{"compound": "ordered WS1.5Te0.5", "system": "vanadium substituting for tungsten (next to 5 S and 1 Te) in a sheet, 1 in 12", "method": "LDA", "remark": "doubtful", "work function [eV]": 5.9}
{"compound": "α′-Ag3In", "space_group": "Pm-3m", "system": "(311) surface, 5.0 Å film", "method": "PBEsol", "work function [eV]": 4.4}
{"compound": "TiRuRhIn", "space_group": "F-43m", "system": "(110) surface, 4.4 Å film", "method": "N12", "work function [eV]": 4.2}
{"compound": "As1 B1 Ba1 Ir2", "space_group": "#107", "system": "(100) surface, 11.9 Å film", "method": "LDA", "work function [eV]": 3.9}
{"compound": "WMoGe2Si2", "space_group": "P4/mmm", "system": "(110) surface, 4.6 Å film", "method": "r2SCAN", "work function [eV]": 4.4}
{"compound": "Al2 Ir1 Ti1", "space_group": "#119", "system": "(100) surface, 5.8 Å film", "method": "MS-B86bl", "work function [eV]": 4.2}
{"compound": "Ag2 As1 Se3", "space_group": "#44", "system": "(010) surface, 6.0 Å film", "method": "PBEsol", "remark": "doubtful", "work function [eV]": 5.3}
{"compound": "Ti1 Zn3", "space_group": "#194", "system": "(0001) surface, 8.5 Å film", "method": "PBEsol", "work function [eV]": 4.1}
{"compound": "Au1 Sc1 Y2", "space_group": "#44", "system": "(100) surface, 7.1 Å film", "method": "PBEsol+SOC", "work function [eV]": 3.2}
{"compound": "As1 La2 Se1", "space_group": "#141", "system": "(001) surface, 6.1 Å film", "method": "PBEsol", "remark": "doubtful", "work function [eV]": 2.9}
{"compound": "La6NiSn2", "space_group": "Fm-3m", "system": "(111) surface, 5.9 Å film", "method": "r2SCAN", "work function [eV]": 2.8}
{"compound": "In1 Pt2 Sc1", "space_group": "#123", "system": "(110) surface, 17.0 Å film", "method": "SCAN+rVV10", "work function [eV]": 4.4}
{"compound": "Al7 Ga5", "space_group": "#12", "system": "(100) surface, 13.1 Å film", "method": "OFR2", "work function [eV]": 4.2}
{"compound": "Pt2Te", "space_group": "P63/mmc", "system": "(10-11) surface, 12.6 Å film", "method": "PBEsol", "work function [eV]": 5.0}
{"compound": "Al1 Ba1 Ga3", "space_group": "#107", "system": "(100) surface, 11.4 Å film", "method": "rev-vdW-DF2", "work function [eV]": 3.7}
{"compound": "MgSc6Ir5", "space_group": "Immm", "system": "(001) surface, 20.6 Å film", "method": "vdW-DF2", "work function [eV]": 4.1}